Computed values

Co2PdPt (P-1) | EAM (force field) | Debye temperature from elastic constants 279.0 K
(100) V2GeO6 surface (C2/m, No. 12), 20.6-Å-thick slab | PBEsol | vacuum work function 5.83 eV
(010) Sc3Co2Si4 surface (C2/m, No. 12), 3.9-Å-thick slab | LDA | vacuum work function 3.21 eV
V2GaC (P63/mmc), Ir substituting for Ga, 12.5% Ir | PBEsol | average DOS within approximately ±0.4 eV of the Fermi level 0.551 states/eV per atom
Sc5Sn3 (P63/mcm), Ge substituting for Sn, 16.7% Ge | LDA | average DOS within approximately ±0.4 eV of the Fermi level 0.787 states/eV per atom
MgCdHg2Te4 (P4mm, No. 99) | LAK | average DOS within approximately ±0.4 eV of the Fermi level 0.414 states/eV per atom
(100) Ce2Pd2Cd surface (P4/mbm, No. 127), 3.8-Å-thick slab | PBEsol | average DOS within approximately ±0.2 eV of the Fermi level 3.604 states/eV per atom | spin polarization P close to the Fermi level 81.90 % | largest on-site spin moment 0.984 Bohr magnetons
HfMoO5 (C2/c) | HSE06 (remark: doubtful: it relaxed to a cell whose proportions differ from the given one's by over 8%) | enthalpy of formation -2.58 eV/atom
geikielite (magnesium titanate), Ru_Ti center, substituted fraction x = 1/14 | r2SCAN+D3(BJ)-ATM | ΔE_sub 7.47 eV
Zr2Co3Al (P63/mmc), (10-10) surface, 8.7 Å film | HSE06 | calculated bandgap energy 0.00 eV
wurtzite-stannite Ag2HgSnS4 | MS-PBEl | calculated bandgap energy 0.26 eV [measured: band gap = 1.32 eV (wurtzite-stannite)]
Na2PbGeSe4 (Cm, No. 8), neutral Pb_Se center (site 2 of 3), supercell of 32 atoms | HSE06 | calculated largest eigenvalue gap in the neighborhood of the Fermi level 0.888 eV | calculated occupied-unoccupied gap 0.888 eV
Ti2Pd3Ag (P4mm, No. 99), Pt_Ag center, substituted fraction x = 1/4 | TM (remark: doubtful: it includes the strain energy of another functional's geometry) | ΔE_sub -1.35 eV
MoCu5 (P4/mmm) | r2SCAN | unit-cell parameter a 2.557 Å | c-axis lattice parameter 11.17 Å | theoretical density 9.404 g/cm3 | average nearest-neighbor distance 2.533 Å | min. internuclear distance 2.523 Å
Hf5ZrZn2O2 (Amm2, No. 38) | MACE-MPA-0 (machine-learned potential) | vt (polycrystal) 2.392 km s⁻¹ | Debye temperature from elastic constants 313.6 K
SnGe5Si2 (Pm, No. 6), neutral Si_Sn center, supercell of 32 atoms | PBEsol | calculated occupied-unoccupied gap 0.000 eV
Ba5Hf4S13 (I4/mmm, No. 139), Pb_Ba center (site 2 of 3), substituted fraction x = 1/10 | optB86b-vdW (remark: doubtful: it includes the strain energy of another functional's geometry) | ΔE_sub 4.52 eV
Ti2ZrMoTe8 (P2/m) | HISS (remark: not the ground state) | calculated bandgap energy 0.00 eV
K2NaGaAs2, (010) film, about 7 Å thick, with Cs for the outermost K | HISS | electron affinity (EA) 0.76 eV
HfNi2Si2 (I4/mmm, No. 139), Mo_Ni center, substituted fraction x = 1/10 | LDA | average DOS within approximately ±0.4 eV of the Fermi level 0.553 states/eV per atom
Zn4In2AsPN8 (Pm, No. 6) | PBEsol | theoretical density 6.190 g/cm3 | average nearest-neighbor distance 1.857 Å | unit-cell parameter a 5.280 Å | lattice constant b 6.470 Å | c-axis lattice parameter 5.569 Å | angle between the a and c axes of the conventional cell 90.16 °
KHgSe, slab cut parallel to the (001) plane, ≈7-Å-thick layer with the outermost K substituted by Tl, indices in the ordered crystal's lattice basis | optB88-vdW | IP 4.25 eV
Mg2HgZnSe2S2 (C2, No. 5) | HSEsol | energy of mixing ΔE_mix (reference states: Mg2HgZnSe4 and Mg2HgZnS4, both in space group I-42m) 3.657 meV per atom
wurtzite-stannite Cu2CdSiS4, As_Si center, substituted fraction x = 1/4 | HSE06 | unit-cell parameter a 7.670 Å | lattice constant b 6.562 Å | c-axis lattice parameter 6.304 Å | average of the 4 shortest interatomic distances from the doping site 2.338 Å | change in average atomic volume 1.748 %